When SiC(110) (F-43m) on a monoclinic Ga2O3(100) substrate is calculated with r²SCAN+rVV10, the ideal work of separation (W_sep) is 2.19 J m-2, the shortest interatomic distance across the interface is 1.69 Å and the interface dipole is 1.58 eV.
When orthorhombic BaSiN2(010) on a monoclinic Ta2O5(100) substrate is calculated with r²SCAN+rVV10, the ideal work of separation (W_sep) is 0.657 J m-2, the shortest interatomic distance across the interface is 2.94 Å and the interface dipole is -2.99 eV.
When rhombohedral Bi3Se4(0001) on a hexagonal ZnS(0001)A [4H polytype] substrate is calculated with r²SCAN+rVV10 (remark: this method failed a lab check: work of separation), the ideal work of separation (W_sep) is 0.664 J m-2.
When tetragonal Ta2B(001) on a cubic NiO(100) substrate is calculated with r²SCAN+rVV10 (remark: this method failed a lab check: work of separation), the ideal work of separation (W_sep) is 3.86 J m-2.